Computed values

[mBEEF] Pt7Ni (space group Fm-3m), -3% uniaxial strain along [111]: DOS near E_F (about ±0.2 eV) = 1.438 states/eV per atom, spin polarisation of the electronic states near the Fermi level = -27.02 %, maximum local spin moment = 1.145 μ_B
[DFT (r2SCAN)] In4 O8 Si1 (space group C2/m): m_e* = 0.25 mₑ
[WC] C14 TiCr₂ (space group P6₃/mmc), -2% biaxial strain in the (0001) plane: DOS near E_F (about ±0.4 eV) = 0.795 states/eV per atom
[PET-OMAD-S (machine-learned potential)] Se1 Te1 (space group F-43m): volume = 36.8 Å3/atom
[hybrid DFT (HSE06)] Ca1 O3 Sn1 (space group R-3): calculated smallest direct gap = 5.029 eV, median photon energy hν for optical transitions = 10.73 eV
[DFT (PBEsol)] Cs1 Fr1 Na1 Sb1 (space group P-3m1): formation energy from the elements = -0.40 eV per atom
[HSE06+D3(BJ)] C₂H₅N₇O₄ (space group P2₁/c), at 0.5 GPa (remark: without LO-TO splitting): highest Γ-point phonon frequency = 3467 1/cm
[hybrid DFT (HSE06)] Th2NAsO (space group P1): energy relative to the P3m1 ordering = -0.983 meV/atom
[TPSS] D019 Ti₃Sn (space group P6₃/mmc) (remark: doubtful: the average over energy may be far from the value at the Fermi level itself, and can even change the other way): DOS near E_F (about ±0.2 eV) = 1.101 states/eV per atom
[DFT (r2SCAN)] Al4 Cu2 Rh1 (space group Cmmm), -1% biaxial strain in the (001) plane: largest Cu–ligand distance in the first coordination shell = 3.015 angstrom, strain perpendicular to the (001) plane = 0.826 %
[PET-MAD-S 1.6 (machine-learned potential)] P2 Pd8 Sb1 (space group C2/m), +1.5% biaxial strain in the (100) plane: volume = 15.6 Å3/atom
[PET-MAD-S 1.6+D3(BJ) (machine-learned potential)] MgHg2ZnTe4 (space group P-4m2), on the lattice of CdHg2ZnTe4: compression modulus = 41 GPa